## m-HfO$_2$($\bar{1}$11) bearing 2.3 nm⁻² terminal and 2.3 nm⁻² bridging OH, then with F substituted for OH at 3.1 nm⁻², recoil ejection of HfF2 from the surface, whole HfF$_2$ group kicked away from the surface along its normal, ligands shared with neighbours included, 5 Hf-O and 1 F-Hf surface bonds, Hf 1.85 Å below the topmost atom, 1.31 nm² slab cell at 0 K
r2SCAN molecular dynamics results
remark: not checked against measurements; may be off, as the trajectory didn't conserve energy well
residual outward E$_{trans}$ of escaped HfF$_2$O (est., E$_{recoil}$ = 17.37 eV): 0.30 eV